Calculated properties

compound, symmetry, method, remark, atomic volume [Å³ per atom]
ordered Pt3Al0.25Ga0.75, "P-42m, No. 111", DFT-r2SCAN, -, 14.9
Cr2Co2Ni3Pt, "Fmmm, No. 69", DFT-r2SCAN, doubtful, 11.7
Sb2S2Te, "R3m, No. 160", vdW-DF3-opt2, -, 26.6
SnSSe, "F-43m, No. 216", PET-OMat-S+D3(BJ) (machine-learned potential), -, 24.6
Cs2KIrH6, "Fm-3m, No. 225", DFT-r2SCAN, -, 17.3
RbLiSnCl6, P312, DFT-HSE06, -, 30.7
beryllium sulphide, "P-3m1, No. 164", HSE06+D3, -, 15.7
ordered Hf0.5Zr0.5Ge, "Pmc2_1, No. 26", PET-OMAD-S (machine-learned potential), -, 18.1